Simulation summary

- rhombohedral Ra2BiI (R-3m): r2SCAN+rVV10 cell volume per atom 50.3 Å³ per atom
- triclinic CrSnSe2 (P1): r²SCAN formation enthalpy -0.52 eV/atom
- rhombohedral K3Tl3MgBr8 (R-3m): r2SCAN+rVV10 occupied Br 4p band centre relative to the VBM -1.60 eV
- Ga2GeS4 (Cccm): r2SCAN+SOC r²SCAN energy gap with spin-orbit interaction 2.29 eV
- tetragonal Sr2Au3GaGe4 (P-4m2): r²SCAN number of 5d electrons per gold atom in filled states 9.6, occupied Au 5d band center relative to the Fermi level -5.24 eV, number of 4s electrons per gallium atom in filled states 1.2, occupied Ga 4s band center relative to the Fermi level -6.48 eV, number of 4p electrons per gallium atom in filled states 2.2, occupied Ga 4p band center relative to the Fermi level -4.35 eV
- orthorhombic Rb2NaLiSe2 (Ibam): HSE computed minimum direct band gap 3.22 eV, computed E_gap with SO coupling 3.03 eV, computed Eg^dir (with SOC) 3.10 eV
- tetragonal Mg6NiCrO8 (P4/mmm): r2SCAN+U shifted to the HSE06 gap energy at which direct absorption first reaches 1 per micrometre 2.95 eV, computed optical absorption onset relative to Eg 0.34 eV, energy at which direct absorption first reaches 10 per micrometre 3.12 eV, linear absorption coefficient (direct transitions, 589 nm) 0.00 per μm, ideal solar conversion efficiency of a 0.5 micron thick PV cell without phonon-assisted absorption 4.8 %
- Ca3ScHf2P6 (C2/m): r²SCAN cell volume per atom 21.1 Å³ per atom
- Hf2Cu2Ga (P4/mbm): r²SCAN number of 4p electrons per gallium atom in filled states 2.8, occupied Ga 4p band center relative to the Fermi level -2.79 eV
- rhombohedral RbAc2US6 (R3): r2SCAN+rVV10 energy above hull (E_hull) 115 meV atom⁻¹, E_coh 5.30 eV/atom, theoretical density 5.15 g cm⁻³, heat of formation with spin-orbit effects included -2.014 eV/atom
- orthorhombic KGdHgS3 (Cmcm): r2SCAN+rVV10 energy above hull (E_hull) 58 meV atom⁻¹, E_coh 3.99 eV/atom, theoretical density 5.30 g cm⁻³, heat of formation with spin-orbit effects included -1.472 eV/atom
- cubic ScAu2Sn (Fm-3m): r²SCAN mean net atomic charge of Sc from Bader analysis 1.65 e, mean net atomic charge of Au from Bader analysis -1.04 e, mean net atomic charge of Sn from Bader analysis 0.43 e
- monoclinic RhPdAl4 (C2/m): r²SCAN ρλ figure of merit along the worst transport axis 35.7 ×10⁻¹⁶ Ω m²
- ScHf4N4 (I4/m): r²SCAN number of 3d electrons per scandium atom in filled states 1.8, occupied Sc 3d band center relative to the Fermi level -2.53 eV, number of 5d electrons per hafnium atom in filled states 2.5, occupied Hf 5d band center relative to the Fermi level -3.95 eV, number of 2p electrons per nitrogen atom in filled states 4.1, occupied N 2p band center relative to the Fermi level -5.63 eV
- La3Y (C2/m): r²SCAN total magnetic moment per atom 0.00 μB per atom
- CuGaI2Br2 (P1): r2SCAN+rVV10 valence-band separation Ev1 − Ev2 0.01 eV